{"formula": "reaction Rh(EtCp)(cod)* + O* → Rh(cyclo[CH2CH2CHCHCH2CHCHCH])(EtCp)* + OH* on Rh(100)", "case": "cod: 1,5-cyclooctadiene", "xc": "harmonic transition-state theory on optB88-vdW//rev-vdW-DF2", "remark": "the same calculation in rev-vdW-DF2 missed its lab check on barriers; a bond is so stretched that an adsorbate may be little more than its pieces; a lower path, on which other bonds change too, may exist", "log10 of the reverse rate constant in s⁻¹ at 300 °C, per site at unit coverages": -14.8}